The reaction Hf-O + HF → Hf-F + H-O of one molecule with one Hf-O bond in amorphous HfAl2O5 (at one 2.23 Å bond picked as typical, with the attacked Hf bonded to 5 O, and the leaving O to 1 Al and 2 Hf at angles of 100° and 140° to the bond) was studied in r2SCAN+rVV10 (remark: this method missed its lab check on reaction energies; a learned potential made the glass; other bonds change too; the search is unsure in glasses with a metal; the molecule falls apart with no barrier), where its change in Gibbs free energy on reaction at 1 bar per gaseous species and 25 °C equals 0.67 eV, its change in Gibbs free energy on reaction at 1 bar per gaseous species and 400 °C equals 1.26 eV and its change in Gibbs free energy on reaction at 1 bar per gaseous species and 900 °C equals 2.04 eV.

A top Zr atom (originally bonded to already come out onto the surface, 6.4 Å from its site, and has 6 F) carrying 1 PMe3 on fluorinated monoclinic ZrO2(-111), with 18.0 F per nm² (in a rebuilt form of the surface, 1.33 nm² cell) was studied in r2SCAN+rVV10 (remark: a state may be metastable; the surface has many rebuilt forms, and lower ones may exist; the surface is metastable, as it has a lower form), where its Bader atomic charge of Zr equals 2.71 e, its total Bader charge of the ligands equals 0.25 e, its outward relaxation of the Zr atom equals -1.27 Å, its shortest bond length between the Zr atom and the surface equals 2.18 Å and its residual coordination number of the Zr atom to the surface equals 4.

An O atom (bonded to 2 In and 2 Zn; 3.62 Å from the defect) at an O vacancy holding one H (charge +1; as H on metal; the missing O was bonded to 2 In, 1 Ga and 1 Zn; nearest metals In at 2.0 Å, In at 2.2 Å, Ga at 2.3 Å, Zn at 2.9 Å and Ga at 3.3 Å) in a-InGaZnO (In:Ga:Zn = 3:1:2) was studied in HSE06 on r2SCAN geometries (remark: such values missed their lab check; a learned potential made the glass), where its C_Q(¹⁷O) equals 2.71 MHz.

the reaction MoO(NH2)Cl4* → MoO(NH)Cl4* + H* on Mo/N-terminated β-Mo2N(001) was studied in rev-vdW-DF2, where its transition-state N–H bond length for the bond being broken equals 1.53 Å, its abs(ν$_{imag}$) at the TS, rigid slab equals 1215 cm^-1, its Bader charge on the adsorbate in the transition state (net) equals -2.44 e and its ZPE(TS) − ZPE(reactant state) equals -0.20 eV.

One CH4 molecule in densified amorphous SiO2 (at one cell's lowest site, centred 2.45 Å from the nearest atom of the undisturbed glass, closest contact H to O 2.18 Å, at rest) was studied in r2SCAN+rVV10 (remark: the glass is a bond-switching model), where its largest harmonic wavenumber of the guest species with the host immobilized equals 3250 cm^-1, its guest harm. vib. freq. (2nd highest, glass fixed) equals 3220 cm^-1, its 3rd highest harmonic eigenfrequency of the guest with the glass immobilised equals 3160 cm^-1, its 4th highest harmonic frequency of the guest (host atoms fixed) equals 3030 cm^-1, its 5th highest harmonic frequency of the guest (host atoms fixed) equals 1570 cm^-1 and its 6th highest harmonic frequency of the guest (host atoms fixed) equals 1550 cm^-1.

Within LDA, yttrium- and tungsten-doped TiO$_2$ anatase (2 Y and 1 W in place of titanium in 8 formula units) (lowest arrangement found, stress-free, space group P1, the ideal anatase cell's axes a ≤ b, single domain at 0 K and fixed strain) (remark: the same calculation in r2SCAN+rVV10 missed its lab check; the anatase cell is partly reconstructed; the cell is polar, so this may be a frozen ferroelectric's response) is found to have a b-axis relative permittivity between −1 and +1 MV/cm of 72.4, an induced polarization along b at 1 MV/cm (stiffer sense) of 5.66 μC/cm², a W$_{st}$ (1 MV/cm, E ∥ b, stiffer sense) of 2.14 J/cm³, an induced polarisation along the b axis at 1 MV/cm (softer polarity) of 6.98 μC/cm² and an energy-storage density W at E = 1 MV/cm (E ∥ b, softer polarity) of 2.29 J/cm³.

Within HSE06 ΔSCF on r2SCAN geometries, N at the O position (NO) in β-Ga$_2$O$_3$ (C2/m, #12) (charge -1, on the O site with 4 Ga at 1.87 to 2.07 Å, atom: Ga with 1 N at 1.85 Å and 3 O at 1.87 Å, 1.8 Å from the defect) (remark: such values missed their lab check, which had only other elements) is found to have a Ga 2p core-level shift relative to the same site in the perfect crystal of -0.93 eV and a Ga 2p core-level binding energy shift relative to the average over Ga sites in the perfect crystal of -0.89 eV.

Within LAK, HfI$_3$ (P6$_3$/mcm, #193) (r2SCAN structure) (remark: without dispersion, so weakly bound layers or chains may lie too far apart) is found to have a mean Fermi velocity v$_F$ of 7.10 ×10⁵ m/s.

Within r2SCAN, a Cl–O defect pair (Cl$_\text{C}$–O$_\text{i}$) in 4H-SiC (4H polytype, charge -1, Cs symmetry, local vibrational mode: the only one found about its light atoms) (remark: further local modes may be missing) is found to have a mode kinetic energy fraction on the defect O of 0.41, a normalised kinetic energy distribution (KED) weight of the C atom contributing more to the mode out of 2 nearby of 0.24, a squared amplitude of the normalized mass-weighted eigenvector on a nearby C atom (smaller value of 2 such atoms) of 0.22, a fractional contribution to the mode kinetic energy from a Si neighbour 1.69 Å away from the O of the defect of 0.03, a fractional contribution to the mode kinetic energy from a Si neighbour 1.70 Å away from the O of the defect of 0.03 and a tilt of the defect O atom's oscillation direction away from the c-axis of 90 deg.

Within r2SCAN+rVV10//rev-vdW-DF2, CH3I adsorbed on Al/Ir-terminated IrAl(110) (remark: the same calculation in rev-vdW-DF2 missed its lab check) is found to have an adsorption energy, with more negative values meaning stronger binding of -1.08 eV and a formation energy taking CH$_4$(g), HI(g) and H$_2$(g) as reference states of -0.35 eV.

Cl_O in a stack of (001)-oriented m-HfO$_2$ between (001)-oriented TaN electrodes (2.2 Å from the electrode's outer plane at interface 1, at a site bonded to 2 Hf + 1 Ta, 7.5×10¹³ per cm²) was studied in r2SCAN (remark: one site in one model), where its number of electrons transferred from the defect to the electrode (Bader) equals 0.25, its shortest bond length of the Cl atom, to Ta equals 2.48 Å and its q$_B$(Cl), the net Bader charge equals -0.77 e.

An O vacancy holding one H (charge -1; with two electrons trapped on metals) in amorphous indium-gallium oxide (1:1 In:Ga) was studied in r2SCAN (remark: not checked against measurements; a learned potential made the glass; without the cell's charged background, about 0.2 eV higher per unit of positive charge; with the core hole its sign may differ; some sites may ionize in a larger cell; most sites are probably less stable than at charge +1), where its initial-state ΔE$_B$(O 1s) (mean for the defect's O neighbors within 4 Å, referenced to the same atoms in the defect-free cell, averaged over 10 sites) equals -0.06 eV, its initial-state chemical shift of the O 1s binding energy (average for neighbouring O atoms up to 4 Å from the defect, relative to their own defect-free values, lower end of the range over 10 sites) equals -0.16 eV and its highest of 10 per-site averages of the initial-state O 1s XPS binding energy shift for oxygen within 4 Å of the defect, with respect to the same atoms in its absence equals 0.04 eV.

Within PBEsol on r2SCAN geometries, La solute in TiAl$_3$ (I4/mmm, #139) (rich limits set by the pure elements or spontaneous vacancies, ignoring other compounds) (remark: the same calculation in r2SCAN missed its lab check) is found to have an equilibrium activation energy Q for diffusion via Al vacancies in the Ti-rich limit, measured from its lowest-energy site of 2.70 eV and an equilibrium activation energy for diffusion by the Al vacancy mechanism, relative to its most stable site (Al-rich limit) of 4.59 eV.

gaseous Bi(SH)3 (name: tris(sulfanyl)bismuth) was studied in ωB97M-V//ωB97X-D3(BJ), where its Bi 6p character of the added electron's orbital in the geometry-optimised anion equals 68 %, its S 3p character of the added electron's orbital in the geometry-optimised anion equals 28 % and its RMS radius of the excess-electron orbital in the relaxed anion equals 2.2 Å.

Within B2GP-PLYP-D3(BJ)//ωB97X-D3(BJ), the gas-phase dissociation NMe2 → MeN=CH2 + H (parent molecule: dimethylaminyl radical) (remark: not checked against measurements) is found to have a bond strength (BDE, 0 K) of 1.40 eV.

H$_3$O⁺-promoted acid hydrolysis of the Si–N bond at the SiF$_2$-NH unit of the silicon nitride model ring SiF$_2$NH(SiH$_2$NH)$_2$ in water (3 further explicit waters, etchant at 1 mol/L, associative path) was studied in PBE0-D3(BJ)/SMD//B3LYP-D4 (remark: this method missed its lab check; in ωB97M-V/SMD it lies below a neighboring minimum, so is no barrier from that side), where its ΔG(separated reactants → TS2) at 25 °C (H transfer) equals 47.7 kJ mol⁻¹, its G(TS4) − G(separated reactants) for H transfer at 25 °C equals 18.8 kJ mol⁻¹ and its Gibbs energy of the sixth transition state relative to the separated reactants (2 H transfers, 25 °C) equals -1.1 kJ/mol.

the reaction N2* → 2 N* on Co/Si-terminated CoSi(100) precovered with 15.4 Si per nm² (1.17 nm² cell) was studied in optB88-vdW//rev-vdW-DF2 (remark: the same calculation in rev-vdW-DF2 missed its lab check on clean surfaces' barriers; the surface itself rearranges), where its activation energy from the adsorbed reactant equals 0.77 eV, its reverse barrier height, E$_b$,rev, from products at infinite separation on the surface equals 3.47 eV and its apparent activation energy relative to the gas-phase reactant equals 0.60 eV.

Within LAK on r2SCAN geometries, a Ga atom (with a share of the trapped electrons; neighbours O at 1.81, 1.84, 1.85 and 1.85 Å; nearest metal Ga at 2.80 Å; 2.34 Å from the defect) at an O vacancy (charge 0; the missing O was bonded to 2 Ga and 2 Zn; nearest metals Zn at 1.6 Å, Ga at 1.6 Å, Zn at 2.2 Å, Ga at 2.3 Å and Ga at 3.2 Å) in amorphous gallium-zinc oxide (5:1 Ga:Zn) (remark: such values missed their lab check; a learned potential made the glass) is found to have a C_Q (e²qQ/h) of ⁷¹Ga of 28.1 MHz and an EFG asymmetry parameter η of 0.46.

Within LAK + defect scattering theory, Mg on a lattice site (MgNb) in Nb (Im$\bar{3}$m, #229) is found to have a residual resistivity increase per at.% of defects, dilute limit of 4.76 μΩ cm per at.%.

Within HSE06 on r2SCAN+rVV10 geometries, antipolar orthorhombic (Pbca) ZrO2 with Si on 12.5% of the cation sites, with the dopants filling adjacent cation planes in turn, normal to the polar phase's c axis (stress-free, Zr28Si4O64 cell) (remark: not checked against measurements) is found to have a theoretical band gap (counting any defect levels) of 5.11 eV.

the aqueous reaction with reactants HF and InCl2(SbH2)(H2O) and products InFCl2(H2O) and SbH3 (in pure water, 1 M undissociated molecules, continuum solvation only) was studied in DLPNO-CCSD(T)/CBS//B3LYP-D4 plus ωB97M-V/SMD solvation (remark: checked against only a few measurements; the continuum hydrates HF too weakly), where its free-energy change ΔG from reactants to products at 25 °C equals 32.3 kJ mol⁻¹.

Within r2SCAN+rVV10, 1T-PtSe$_2$ monolayer, free-standing, with adjacent upper-face and lower-face Se vacancies at minimum separation and one Ni atom (where it lands) is found to have a net Bader charge of Ni of 0.36 e, a local magnetic moment on the Ni atom from Hirshfeld partitioning of 0.54 μ_B, a net spin moment of 0 μ_B and a distance of closest approach between Ni and Pt atoms of 2.40 Å.

An O atom (bonded to 1 In, 1 Ga and 1 Zn; 2.95 Å from the defect) at an O vacancy (charge +2; the missing O was bonded to 2 In and 2 Zn; nearest metals In at 2.5 Å, Zn at 2.6 Å, Zn at 2.6 Å, Zn at 2.6 Å and In at 2.7 Å) in amorphous In-Ga-Zn oxide (In:Ga:Zn = 5:1:6) was studied in r2SCAN (remark: such values missed their lab check; a learned potential made the glass), where its C_Q(¹⁷O) equals 5.01 MHz and its EFG asymmetry parameter η equals 0.69.

vapor-phase HCl addition to MoOF$_4$ producing Mo(OH)ClF$_4$ was studied in CCSD(T)//ωB97X-D3(BJ) (remark: not checked against measurements; its basis overbinds saddles with such heavy atoms, so the barrier is probably too low), where its activation enthalpy at 298 K relative to the separated reactants on the singlet surface equals 120.7 kJ mol⁻¹.